DFT results

DFT (PBEsol) gives the band of the symmetric Ru-C stretch of C bonded to O and Ru (one mode per cell) at the reacting site before the step O-Ru(C5H5)(CO)2* + H2O → O-Ru(OH)(CO)2* + CpH (earlier: RuCpEt(CO)2 binds at O-H and loses Et as C2H6) on α-cristobalite SiO₂(101) surface with 4.9 single silanol groups per nm² (1.6 nm² cell) a mean length of the bonds involved in the stretch of 1.861 Å. DFT (r2SCAN) predicts that the (0001) hexagonal Sc surface in P6₃/mmc, no. 194 (15.6 Å slab, relaxed in the 1×1 cell, cut between atomic planes 2.59 Å apart, for the outermost Sc atom) (remark: a lower, probably false magnetic state was set aside) has an out-of-plane displacement Δz from the bulk site (positive outward) of -0.04 Å, an in-plane displacement from the bulk position of 0.00 Å and a minimum Sc-Sc distance of 3.174 Å. rev-vdW-DF2//r²SCAN+rVV10 predicts that the etch step (*Si)2(*SiH)Si(NH2) + H2O(g) + H2O(g) → (*Si)2Si(NH2)(OH) + *SiH2 + H2O(g) (H2O breaking the Si-Si dimer bond, with a second H2O as the proton's relay) on NH₂/H-terminated Si(100)-(2×1) (one of each per dimer, all NH₂ on one side of the row) (1.18 nm² cell) (remark: not checked against measurements) has a total adsorption energy of the two co-adsorbed reactants (negative for exothermic adsorption) of -1.10 eV, a net energy change from isolated reactants to isolated products of -0.90 eV, an energy of the adsorbed products relative to the separated reactants of -1.35 eV and a desorption energy E_des of the volatile product of 0.45 eV. DFT (r2SCAN) gives Tc_Ti in tetragonal SrTiO₃ in I4/mcm, no. 140 (net spin 0 μB at charge +3 and 1 μB at charge +2) (remark: depends on the cell's size; may include a distortion of the host itself; such values missed their lab check) a FWHM at 0 K of the luminescence from electron capture by a centre of charge +3 of 0.47 eV. r²SCAN+rVV10//rev-vdW-DF2 predicts that the reaction MoCp2Cl2* → MoCpCl2* + (Cp)* on Mo(110) precovered with 3.4 C2H5 per nm² (1.75 nm² cell) (remark: the same calculation in rev-vdW-DF2 missed its lab check on clean surfaces' barriers; the clean surface's value is doubtful; the clean surface was searched harder than the layer; only an estimate, as no saddle converged) has a transition-state energy relative to that on the clean surface, both referenced to the gas phase of 1.43 eV. ωB97M-V/SMD//B3LYP-D4 gives OH⁻-mediated Si–N bond breaking in the Si(OH)₃-NH₂ cluster model of silicon nitride in water (6 further explicit waters, etchant at 1 mol/L, associative path) (remark: this method missed its lab check; ωB97M-V's Si-N barriers are far below those from measured etch rates) a gas-phase electronic energy term in the Gibbs free energy barrier ΔG‡ at 25 °C of 90.1 kJ mol⁻¹, a continuum solvation term of the activation Gibbs energy ΔG‡ at 25 °C of -36.9 kJ mol⁻¹, a zero-point correction to the Gibbs free energy barrier at 25 °C of -2.5 kJ mol⁻¹, a thermal contribution to the activation enthalpy (excluding zero-point energy) at 25 °C of -0.5 kJ mol⁻¹ and a ΔG‡ − ΔH‡ at 25 °C (entropic term, −TΔS‡) of -0.7 kJ mol⁻¹. PBEsol on rescaled r²SCAN geometries predicts that a suspended (110)-oriented film, 1.01 nm in thickness, of cubic Nb₃Al in Pm3̄n, no. 223 (11 atomic layers, both faces Nb-terminated and cut 0.92 Å above the next Al layer, 300 K, current along [001]) (remark: not checked against measurements; functionals differ widely on its moments) has a G_ball/W of 6.90 G₀/nm, a Sharvin conductance per unit cross section G_Sh/A of 0.533 ×10¹⁵ S/m², a (G_bal/A)/(G_bal/A)_bulk of 0.551 and a relative conductivity σ/σ_bulk (constant-τ approximation, same τ for both) of 0.370. r²SCAN+rVV10 predicts that a cluster of 3 Fe atoms on pristine, unpassivated wurtzite ZnO(101̄0) (lowest flat-lying form) has a minimum Fe–Fe distance within the cluster of 2.28 Å, a nearest-neighbour distance to surface O of 1.93 Å, a Σq_Bader over the cluster atoms of 0.95 e, a total Hirshfeld spin moment of the cluster of 9.8 μ_B and a metal–support adhesion energy of the whole cluster, with the free cluster held in its adsorbed shape (positive if bound) of 4.84 eV.